DFT results

rev-vdW-DF2 gives RuCl4 on Ru/Si-terminated RuSi(110) (CsCl type) with 12.3 H/nm² precoverage (0.97 nm² surface supercell) (remark: the surface itself rearranges; the layer rearranges into a higher form than its reference, and a lower one may exist) a closest Ru(ads)–Si(surf) contact of 2.30 Å, a shortest Ru(adsorbate)–Ru(surface) bond length of 2.90 Å, a closest Cl(ads)–Ru(surf) contact of 2.51 Å and a longest Ru–Cl bond in the adsorbed species of 2.37 Å.